BeHg₂STe₂ (No. 186) by r2SCAN meta-GGA (remark: without LO-TO splitting) → ω_max(Γ) 580 1/cm